First-principles data

Within r²SCAN ΔSCF on HSE06 geometries, a Hf atom (bonded to 7 O at 2.03 to 2.28 Å; 6.4 Å into the orthorhombic HfO2 from the interface) in a stack of orthorhombic HfO2(100) on amorphous Al2O3 (remark: atoms' shifts narrowly missed their lab check; one small model of the interface; the frozen core made Hf's shifts 21% too large in test molecules) is found to have a core-level Hf 4f binding-energy shift (relative to the mean line inside the orthorhombic HfO2) of 0.04 eV.
Within HSE06 ΔSCF on r²SCAN geometries, Sn on Hf's site next to a vacancy of O in monoclinic HfO2 [P21/c] (charge 0, on the O site with 3 Hf at 2.04 to 2.14 Å, atom: Hf with 6 O at 2.02 to 2.16 Å, 2.2 Å from the defect) (remark: such values missed their lab check, which had only other elements; the frozen core may make Hf's shifts 10 to 20% too large) is found to have a core-level Hf 4f binding-energy shift (relative to the perfect crystal) of 0.24 eV.
Within r²SCAN ΔSCF on HSE06 geometries, a Hf atom (bonded to 6 O at 1.92 to 2.63 Å; 1.7 Å into the amorphous HfO2 from the interface) in a stack of a-HfO$_2$ on a-SiO$_2$ (remark: atoms' shifts narrowly missed their lab check; one small model of the interface; the frozen core made Hf's shifts 21% too large in test molecules) is found to have a core-level Hf 4f binding-energy shift (relative to the mean line inside the amorphous HfO2) of 0.17 eV.
Within r²SCAN ΔSCF, the carbon–vacancy complex (CO–VO) in hafnium zirconate [Pc, No. 7] (polar orthorhombic phase, Hf and Zr in alternate (001) planes, charge +2, on the O site with 2 Hf at 2.04 to 2.14 Å and 1 Zr at 2.17 Å and the O site with 2 Zr at 2.03 to 2.16 Å and 1 Hf at 2.13 Å, atom: Hf with 5 O at 2.07 to 2.14 Å and 1 C at 2.17 Å, 2.2 Å from the defect) (remark: such values missed their lab check, which had only other elements; the frozen core may make Hf's shifts 10 to 20% too large) is found to have a core-level Hf 4f binding-energy shift (relative to the perfect crystal) of -0.41 eV, an initial-state part of the Hf 4f shift (relative to the perfect crystal) of -0.19 eV and a final-state (screening) part of the Hf 4f shift (relative to the perfect crystal) of -0.22 eV.
A Hf atom (bonded to 1 F at 2.02 Å and 5 O at 2.02 to 2.19 Å; bonded to the added F; 3.1 Å into the monoclinic HfO2(010) from the electrode's outer plane) at F on O's site (1.6 Å into the monoclinic HfO2(010) from the electrode's outer plane) in a stack of m-phase HfO$_2$(010) film between TiN(001) contacts with 7.5 added oxygen atoms per square nanometer was studied in r²SCAN ΔSCF (remark: atoms' shifts narrowly missed their lab check; one small model of the interface; the frozen core made Hf's shifts 21% too large in test molecules), where its core-level Hf 4f binding-energy shift (relative to the same atom without the defect) equals 0.45 eV.